Simulation summary

[LDA on r2SCAN+rVV10 geometries] a free-standing (-111) film of 6 cation layers cut from monoclinic (P21/c) ZrO2, bare, doped with 1 Sn for Zr per 44 Å² cell, dopants in the middle layers (remark: not checked against measurements): solution energy (taking up rutile SnO2 and giving off monoclinic ZrO2) = 0.494 eV per Sn, unsigned change in vacuum-level step relative to the undoped film = 0.00 eV